Computed values

HSE06+D3 predicts that rhombohedral F (#166) (remark: doubtful: two programs disagree under rVV10) has a volume of 15.8 Å³ per atom.
r²SCAN+SOC gives tetragonal Cr1 Fe2 N1 Sc1 (#123) (with the lattice vectors of MoFe2ScN) a net moment of 0.48 μB per atom.
DFT-HSE06 predicts that rhombohedral Ta2 W5 (#166) (remark: without LO-TO splitting) has a top optical phonon of 211 cm⁻¹.
PBE0 gives Ga3AlPAs3 (P3m1) (+2% biaxial strain in the (0001) plane, other dimensions held) a calculated smallest direct gap of 2.047 eV.
DFT-HSE06 gives monoclinic Ga2 Li2 S2 Se1 Te1 (#5) (remark: doubtful: it includes the strain energy of another functional's geometry) an energy of mixing from LiGaSTe and LiGaSSe in the I212121 structure of 3.355 meV/atom.
DFT-r2SCAN gives triclinic Al2 Cd1 Se3 Te1 (#1) a density of 4.523 g/cm³, a mean distance to the nearest neighbour of 2.473 Å, a lattice constant a of 5.896 Å, a lattice constant b of 5.987 Å, a lattice constant c of 6.834 Å and a mean distance from Al to its 4 nearest neighbours of 2.460 Å.
PBEsol+SOC predicts that AgCuAsO4 (I-4) has a largest spin moment on one atom of 0.530 μB and a largest orbital moment on one atom, in size of 0.112 μB.
DFT-r2SCAN predicts that orthorhombic Ge1 Si1 (#69) (pressure: 2 GPa) has a lattice constant a of 3.889 Å, a lattice constant b of 9.405 Å, a lattice constant c of 9.631 Å, a density of 3.798 g/cm³, a mean distance to the nearest neighbour of 2.370 Å and a shortest distance from Ge to its first shell of neighbours of 2.406 Å.
MACE-MPA-0 (machine-learned potential) gives rhombohedral Au3 Pt1 Sr2 (#166) a volume of 22.5 Å³ per atom.
DFT-HSE06 gives cubic Cu1 Pd3 (#221) a lowest optical phonon at the zone centre (negative if imaginary) of 147.8 cm⁻¹.
DFT-r2SCAN predicts that monoclinic As3 Ga3 In1 N1 (#6) (uniaxial [001] strain of +2.4%) has a lowest optical phonon at the zone centre (negative if imaginary) of 59.30 cm⁻¹.
DFT-r2SCAN predicts that cubic Be1 O2 (#205) has a volume of 6.5 Å³ per atom.